[r²SCAN] φ-AgIn2 in I4/mcm, Y dopant on an Ag site, 12.5% Y: mean distance from the doped site to its 10 nearest neighbours = 3.183 Å, change in volume per atom = 3.405 %
[r²SCAN] Cu2 La2 O5 in Pbam, W dopant on a La site, 1 in 8 (remark: doubtful: a label or description may not fit the structure that was computed): mean distance from the doped site to its 10 nearest neighbours = 2.408 Å
[r²SCAN] tetragonal BaO2, Zr dopant on a Ba site, 1 in 16 (remark: doubtful: the cells may differ in a second way, such as a distortion that only some of them made, so their differences needn't come from the stated change): mean distance from the doped site to its 10 nearest neighbours = 2.473 Å
[r²SCAN] hP12-WB2 in P63/mmc, Au substituting for W, 25% Au: mean distance from the doped site to its 10 nearest neighbours = 2.616 Å, change in volume per atom = 4.695 %